Simulation summary

C14H12CdO7 (space group Ima2, orthorhombic) | r²SCAN+rVV10 | average Bader volume of Cd: 14.2 Å^3 | average Bader volume of H: 5.0 Å^3 | average Bader volume of C: 10.1 Å^3 | average Bader volume of O: 16.4 Å^3
La5Pt4AuAl15 (space group I4mm, tetragonal) | DFT-r2SCAN | average Bader volume of La: 22.5 Å^3 | average Bader volume of Pt: 36.2 Å^3 | average Bader volume of Au: 35.5 Å^3 | average Bader volume of Al: 14.6 Å^3
Sr5ZnIn2 (space group Pbam, orthorhombic) | DFT-r2SCAN | average Bader volume of Sr: 25.0 Å^3 | average Bader volume of Zn: 48.6 Å^3 | average Bader volume of In: 58.6 Å^3
ordered Ta0.5Nb0.5Mn (space group P4/mmm, tetragonal) | DFT-r2SCAN | average Bader volume of Ta: 14.8 Å^3 | average Bader volume of Nb: 13.9 Å^3 | average Bader volume of Mn: 14.0 Å^3
Cs2RbAg2F7 (space group I4/mmm) | DFT-r2SCAN | average Bader volume of Cs: 34.3 Å^3 | average Bader volume of Rb: 24.3 Å^3 | average Bader volume of Ag: 14.2 Å^3 | average Bader volume of F: 14.7 Å^3
Mg7Ga5Sn (space group Imm2, orthorhombic) | DFT-r2SCAN | average Bader volume of Mg: 9.9 Å^3 | average Bader volume of Ga: 31.8 Å^3 | average Bader volume of Sn: 38.8 Å^3
Mg6ZnSn (space group P4/mmm, tetragonal) | DFT-r2SCAN | average Bader volume of Mg: 11.3 Å^3 | average Bader volume of Zn: 45.6 Å^3 | average Bader volume of Sn: 54.8 Å^3
Ti3N2 (space group P-3m1, trigonal) | DFT-r2SCAN | average Bader volume of Ti: 11.2 Å^3 | average Bader volume of N: 11.4 Å^3
C2H6Cd3I6N2O2 (space group Pnnm, orthorhombic) | r²SCAN+rVV10 | average Bader volume of Cd: 18.0 Å^3 | average Bader volume of C: 7.2 Å^3 | average Bader volume of O: 16.8 Å^3 | average Bader volume of N: 19.2 Å^3 | average Bader volume of H: 4.4 Å^3 | average Bader volume of I: 45.9 Å^3
Au8ZnGe2 (space group C2/m, monoclinic) | DFT-r2SCAN | average Bader volume of Au: 20.4 Å^3 | average Bader volume of Zn: 12.0 Å^3 | average Bader volume of Ge: 15.6 Å^3
Cs8Ta6O19 (space group I4/m, tetragonal) | DFT-r2SCAN | average Bader volume of Cs: 38.2 Å^3 | average Bader volume of Ta: 9.5 Å^3 | average Bader volume of O: 16.6 Å^3
MgRh2Bi4 (space group R-3m, rhombohedral) | r²SCAN+rVV10 | average Bader volume of Mg: 6.9 Å^3 | average Bader volume of Rh: 21.7 Å^3 | average Bader volume of Bi: 29.5 Å^3
LuPtSn (space group P-62m) | DFT-r2SCAN | average Bader volume of Lu: 14.6 Å^3 | average Bader volume of Pt: 26.3 Å^3 | average Bader volume of Sn: 21.5 Å^3
Sr2ZnZrS5 (space group Cmc2_1, orthorhombic) | DFT-r2SCAN | average Bader volume of Sr: 18.5 Å^3 | average Bader volume of Zn: 12.9 Å^3 | average Bader volume of Zr: 12.6 Å^3 | average Bader volume of S: 28.7 Å^3
YCoSi3 (space group I4mm, tetragonal) | DFT-r2SCAN | average Bader volume of Y: 14.3 Å^3 | average Bader volume of Co: 15.3 Å^3 | average Bader volume of Si: 15.9 Å^3
CaMnSe2 (space group R-3m, rhombohedral) | DFT-r2SCAN | average Bader volume of Ca: 13.6 Å^3 | average Bader volume of Mn: 13.0 Å^3 | average Bader volume of Se: 32.8 Å^3
ZrNbAlC (space group P6_3mc, hexagonal) | DFT-r2SCAN | average Bader volume of Zr: 14.1 Å^3 | average Bader volume of Nb: 15.2 Å^3 | average Bader volume of Al: 21.4 Å^3 | average Bader volume of C: 12.5 Å^3
Ca2MgCu4Ge3 (space group P-4m2) | DFT-r2SCAN | average Bader volume of Ca: 13.8 Å^3 | average Bader volume of Mg: 6.7 Å^3 | average Bader volume of Cu: 18.4 Å^3 | average Bader volume of Ge: 22.9 Å^3
Sc2Ni2Ge (space group C2/c) | DFT-r2SCAN | average Bader volume of Sc: 11.2 Å^3 | average Bader volume of Ni: 17.3 Å^3 | average Bader volume of Ge: 20.9 Å^3
Ba2PaVO6 (space group Fm-3m, cubic) | DFT-r2SCAN | average Bader volume of Ba: 22.6 Å^3 | average Bader volume of Pa: 14.9 Å^3 | average Bader volume of V: 7.9 Å^3 | average Bader volume of O: 13.4 Å^3
CaMgZn (space group P2_1/c, monoclinic) | DFT-r2SCAN | average Bader volume of Ca: 16.5 Å^3 | average Bader volume of Mg: 16.6 Å^3 | average Bader volume of Zn: 41.4 Å^3
CaAg2Zn2 (space group I4/mmm, tetragonal) | DFT-r2SCAN | average Bader volume of Ca: 15.0 Å^3 | average Bader volume of Ag: 22.9 Å^3 | average Bader volume of Zn: 19.6 Å^3
Cs2CO3 (space group P63/mmc) | DFT-r2SCAN | average Bader volume of Cs: 35.5 Å^3 | average Bader volume of C: 3.5 Å^3 | average Bader volume of O: 18.1 Å^3
C10H11NO4S (space group P-1) | r²SCAN+rVV10 | average Bader volume of C: 9.2 Å^3 | average Bader volume of H: 6.1 Å^3 | average Bader volume of O: 16.9 Å^3 | average Bader volume of N: 7.1 Å^3 | average Bader volume of S: 26.6 Å^3